H-terminated Si(110) (apart from the reaction site), band of the Si-H stretch of SiH bonded to three Si (2 modes per cell) at the reacting site before the step SiH2Cl2(g) → SiH2Cl* + Cl* (at two bonded surface atoms (bare Si and bare Si)), A_cell = 1.3 nm² by r²SCAN+rVV10 (remark: not checked against measurements; this method's intensities are noisy on Si and Ge, and weak ones by twofold or more) → infrared intensity (per cell, field normal to the surface) 19 km/mol
bare α-quartz SiO2(0001), closed by siloxane bridges, band of the Si-O stretch of O bonded to Hf and Si (mixed with the motion of the slab's own bonds; one mode per cell) at the reacting site after the step HfCl4 → HfCl3* + Cl*, A_cell = 1.4 nm² by r²SCAN+rVV10 (remark: not checked against measurements; the product may have lower forms) → infrared intensity (per cell, field normal to the surface) 210 km/mol